| Compound | Case | Method | Remark | Onset of the O K-edge absorption (where the cross-section reaches 0.25 Mb) [eV] | Centroid of the O K-edge absorption (over 528 to 548 eV) [eV] | Peak energy of the O K-edge absorption (1st of 2 peaks) [eV] | Peak energy of the O K-edge absorption (2nd of 2 peaks) [eV] |
|---|---|---|---|---|---|---|---|
| a-InGaZnO4 obtained at a quenching rate of 270 K ps⁻¹ | O atom (of a hydroxyl; neighbours Ga at 1.89 Å (which has 5 O), In at 2.27 Å (6 O), Ga at 2.31 Å (5 O); H at 1.002 Å; 1.0 Å from the defect) at interstitial H (charge +1; as a hydroxyl; nearest metals Ga at 2.5 Å, Ga at 2.6 Å, Ga at 2.7 Å, In at 2.8 Å and Zn at 2.8 Å), broadening width 1 eV, energies corrected to reproduce the experimental peak in ZnO | r2SCAN with half a core hole | such values missed their lab check; a learned potential made the glass | 533.97 | 540.25 | 538.8 | 540.8 |